First-principles data

HSE06+D3 run on In2Al2Ga2Te5Se (Cm) finished: energy of mixing from In2Ga4Te5Se and In2Al4Te5Se in the Cm structure = 1.498 meV/atom